First-principles data

| Compound | Space group | Theory | Formation enthalpy [eV per atom] |
|---|---|---|---|
| pyrite-type SiP2 | Pa-3 | PBEsol | -0.22 |